Simulation summary

| compound | case | functional | remark | base-10 logarithm of the reaction probability per incident gas molecule at 300 °C, if not blocked by the layer |
|---|---|---|---|---|
| dissociation of adsorbed CH₃CH₂I into CH₃CHI* and H* on Ru(0001) bearing 1.3 2,3-dimethyl-1,3-butadiene per nm² | 1.59 nm² cell, dmbd: 2,3-dimethylbutadiene | harmonic transition-state theory on rev-vdW-DF2 | this method missed its lab check on clean surfaces' barriers; any barrier to entering the layer is left out; only an estimate, as no saddle converged; further bonds break past the saddle | -3.1 |
| bond-breaking step MoOCl₃* → MoOCl₂* + chlorine adatom on molybdenum (110) with a preadsorbed C₂H₅ density of 3.6 nm⁻² | A = 1.12 nm² | harmonic transition-state theory on r2SCAN+rVV10//rev-vdW-DF2 | the same calculation in rev-vdW-DF2 missed its lab check on clean surfaces' barriers; the layer rearranges into a higher form than its reference, and a lower one may exist; may be too fast, as any rise to the separated fragments isn't counted; further bonds break past the saddle | 0.0 |